Within scalar-relativistic Hartree-Fock, a neutral Xe atom interacting with a neutral Ta atom in vacuum (lowest electronic state found, relative to the separate atoms) (remark: not checked against measurements) is found to have a pair potential V(r) at r = 0.9 Å of 496.4 eV, a pair potential V(r) at r = 1 Å of 323.8 eV and a pair potential V(r) at r = 1.1 Å of 216.3 eV.
Ta(NtBu)(NEt2)3 adsorbed on bare Cu(111) (coverage 0.67 per nm², intact) was studied in r²SCAN+rVV10, where its length of the shortest adsorbate-to-surface H-Cu bond equals 1.98 Å, its maximum change in Ta–N bond length upon adsorption equals 0.038 Å, its maximum change in C–H bond length upon adsorption equals 0.031 Å and its largest Δr(C–C) upon adsorption equals -0.011 Å.
Within hybrid DFT (HSE06), wurtzite AlN with Ca on 33.3% of the cation sites and Ta on 16.7% of the cation sites (stress-free, one quasi-random Al24Ca16Ta8N48 cell, single domain) (remark: not checked against measurements) is found to have an e31 piezoelectric coefficient of -0.33 C/m2, an e15 piezoelectric coefficient of -0.27 C/m2 and an effective e31 of a clamped film of -1.71 C/m2.
Within hybrid DFT (HSE06), Ge substituting for La complexed with an O monovacancy (Ge_{La}–V_{O}) in hexagonal lanthanum sesquioxide (in its lowest form at each charge) (remark: not checked against measurements) is found to have a strain derivative of the defect formation energy, dE_f/dε, for biaxial tension in the (001) plane, q = +3, EF at the VBM of 193 meV/%, a rate of change of the formation energy with uniaxial-stress tensile strain along [100], q = +3, Fermi energy at the valence band edge, lowest value over orientations of -42 meV/% and a formation energy change per unit tensile strain under [100] uniaxial stress, highest value over orientations, q = +3, EF at the valence band maximum of 77 meV/%.